Computed values

Q: What does PBEsol+DMFT give for the Nb-Ru-Zn compound NbRu2Zn [Fm-3m]?
A: The largest persistent d-electron local moment in the paramagnet is 0.091 μB, the instantaneous d-shell moment (maximum over sites) is 1.677 μB and the QP mass enhancement is 1.148.

Q: What does PBEsol+DMFT give for Ba3Sc2Cr2As2O5 [I4/mmm] (-2% (100) biaxial strain)?
A: The largest persistent d-electron local moment in the paramagnet is 3.764 μB and the instantaneous d-shell moment (maximum over sites) is 3.974 μB.

Q: What does PBEsol+DMFT give for CrSBr [Pmmn] (keeping the CrSCl lattice)?
A: The largest persistent d-electron local moment in the paramagnet is 3.095 μB and the instantaneous d-shell moment (maximum over sites) is 3.302 μB.

Task: estimate the PBEsol+DMFT result for CuZrF6 [P2/c].
Answer: largest persistent d-electron local moment in the paramagnet 0.970 μB and instantaneous d-shell moment (maximum over sites) 0.987 μB

Task: estimate the PBEsol+DMFT result for Mn3Pt2Fe3 [R-3m] (at 4.5 GPa) (remark: not the ground state).
Answer: largest persistent d-electron local moment in the paramagnet 3.232 μB and instantaneous d-shell moment (maximum over sites) 3.463 μB

Q: What does PBEsol+DMFT give for HfVS2Se2 [P-3m1]?
A: The largest persistent d-electron local moment in the paramagnet is 0.882 μB, the instantaneous d-shell moment (maximum over sites) is 1.981 μB and the QP mass enhancement is 1.863.

Task: estimate the PBEsol+DMFT result for the Rh-Co compound Rh3Co2 [R-3m].
Answer: largest persistent d-electron local moment in the paramagnet 0.954 μB, instantaneous d-shell moment (maximum over sites) 1.709 μB and QP mass enhancement 2.041

Q: What does PBEsol+DMFT give for Ti3VS3Se5 [P3m1] (+1.5% uniaxial strain along [1-100])?
A: The largest persistent d-electron local moment in the paramagnet is 0.658 μB, the instantaneous d-shell moment (maximum over sites) is 1.875 μB and the QP mass enhancement is 1.607.

Task: estimate the PBEsol+DMFT result for the Ir-Co-Ni compound IrCo2Ni2 [P4/n].
Answer: largest persistent d-electron local moment in the paramagnet 0.772 μB, instantaneous d-shell moment (maximum over sites) 1.639 μB and QP mass enhancement 1.956

Q: What does PBEsol+DMFT give for VNbCN [C2/m] (under an applied pressure of 9 GPa)?
A: The largest persistent d-electron local moment in the paramagnet is 0.159 μB, the instantaneous d-shell moment (maximum over sites) is 1.766 μB and the QP mass enhancement is 1.234.

Task: estimate the PBEsol+DMFT result for the lithium scandium manganese selenide Li2ScMnSe4 [P2/m].
Answer: largest persistent d-electron local moment in the paramagnet 4.020 μB and instantaneous d-shell moment (maximum over sites) 4.133 μB

Q: What does PBEsol+DMFT give for Fe6Si [R-3m]?
A: The largest persistent d-electron local moment in the paramagnet is 2.050 μB and the instantaneous d-shell moment (maximum over sites) is 2.442 μB.

Task: estimate the PBEsol+DMFT result for the Ag-Ni-Cu-Al compound AgNiCuAl [Pmmm].
Answer: largest persistent d-electron local moment in the paramagnet 0.070 μB, instantaneous d-shell moment (maximum over sites) 0.953 μB and QP mass enhancement 1.208

Q: What does PBEsol+DMFT give for Ni6NAsBi2 [Fm-3m]?
A: The largest persistent d-electron local moment in the paramagnet is 0.044 μB, the instantaneous d-shell moment (maximum over sites) is 0.995 μB and the QP mass enhancement is 1.371.

Q: What does PBEsol+DMFT give for MnRh2TeO8 [P2/m]?
A: The largest persistent d-electron local moment in the paramagnet is 2.997 μB and the instantaneous d-shell moment (maximum over sites) is 3.161 μB.

Task: estimate the PBEsol+DMFT result for Ti3SiC4 [P-6m2] (on the lattice of Ge3SiC4).
Answer: largest persistent d-electron local moment in the paramagnet 0.053 μB and instantaneous d-shell moment (maximum over sites) 1.523 μB

Q: What does PBEsol+DMFT give for thiospinel NiRh2S4?
A: The largest persistent d-electron local moment in the paramagnet is 0.176 μB, the instantaneous d-shell moment (maximum over sites) is 1.204 μB and the QP mass enhancement is 1.268.

Q: What does PBEsol+DMFT give for the Nb-Ir-Al compound NbIr3Al2 [P4/mmm]?
A: The largest persistent d-electron local moment in the paramagnet is 0.087 μB, the instantaneous d-shell moment (maximum over sites) is 1.710 μB and the QP mass enhancement is 1.052.

Q: What does PBEsol+DMFT give for AlB2-type CrB2 [P6/mmm]?
A: The largest persistent d-electron local moment in the paramagnet is 0.824 μB, the instantaneous d-shell moment (maximum over sites) is 2.035 μB and the QP mass enhancement is 2.000.

Q: What does PBEsol+DMFT give for the Fe-Pt-Ni compound Fe2Pt3Ni2 [I4mm]?
A: The largest persistent d-electron local moment in the paramagnet is 2.512 μB and the instantaneous d-shell moment (maximum over sites) is 2.772 μB.

Q: What does PBEsol+DMFT give for Ta2MnIr2NiZn2 [P-4m2]?
A: The largest persistent d-electron local moment in the paramagnet is 0.325 μB, the instantaneous d-shell moment (maximum over sites) is 1.922 μB and the QP mass enhancement is 1.258.

Q: What does PBEsol+DMFT give for the hafnium manganese boride Hf2Mn6B [Fm-3m]?
A: The largest persistent d-electron local moment in the paramagnet is 1.985 μB, the instantaneous d-shell moment (maximum over sites) is 2.698 μB and the QP mass enhancement is 3.797.

Q: What does PBEsol+DMFT give for Ru2NiSi2 [P3m1]?
A: The largest persistent d-electron local moment in the paramagnet is 0.419 μB, the instantaneous d-shell moment (maximum over sites) is 1.563 μB and the QP mass enhancement is 1.398.

Q: What does PBEsol+DMFT give for the silver chromium manganese selenide AgCr4MnSe8 [F-43m] (-2.4% (001) biaxial strain)?
A: The largest persistent d-electron local moment in the paramagnet is 4.218 μB and the instantaneous d-shell moment (maximum over sites) is 4.297 μB.

Q: What does PBEsol+DMFT give for C16H24I4CuN2 [C2] (remark: doubtful: the run may have ended in a false, metastable or unconverged electronic or spin state)?
A: The largest persistent d-electron local moment in the paramagnet is 0.045 μB, the instantaneous d-shell moment (maximum over sites) is 0.264 μB and the QP mass enhancement is 1.005.

Task: estimate the PBEsol+DMFT result for K2MnCl4Br2 [I4/mmm] (under uniaxial strain of +1.2% in the [001] direction).
Answer: largest persistent d-electron local moment in the paramagnet 3.258 μB and instantaneous d-shell moment (maximum over sites) 3.470 μB

Q: What does PBEsol+DMFT give for the Rh-Co compound Rh8Co [I4/mmm] (under an applied pressure of 4 GPa)?
A: The largest persistent d-electron local moment in the paramagnet is 0.746 μB, the instantaneous d-shell moment (maximum over sites) is 1.697 μB and the QP mass enhancement is 1.381.

Q: What does PBEsol+DMFT give for the sodium ruthenium bromide Na2RuBr6 [R-3]?
A: The largest persistent d-electron local moment in the paramagnet is 1.763 μB and the instantaneous d-shell moment (maximum over sites) is 2.156 μB.

Q: What does PBEsol+DMFT give for LuVPO [Pmma]?
A: The largest persistent d-electron local moment in the paramagnet is 2.804 μB and the instantaneous d-shell moment (maximum over sites) is 2.990 μB.

Q: What does PBEsol+DMFT give for the Rh-Ni compound Rh4Ni3 [Cm]?
A: The largest persistent d-electron local moment in the paramagnet is 0.259 μB, the instantaneous d-shell moment (maximum over sites) is 1.292 μB and the QP mass enhancement is 1.589.

Q: What does PBEsol+DMFT give for the Zr-Ir-Rh-Ga compound Zr3Ir2RhGa3 [P-62m]?
A: The largest persistent d-electron local moment in the paramagnet is 0.026 μB, the instantaneous d-shell moment (maximum over sites) is 1.181 μB and the QP mass enhancement is 1.016.

Task: estimate the PBEsol+DMFT result for the manganese boride MnB4 [Immm] (+1.5% (001) biaxial strain).
Answer: largest persistent d-electron local moment in the paramagnet 0.452 μB, instantaneous d-shell moment (maximum over sites) 1.806 μB and QP mass enhancement 1.957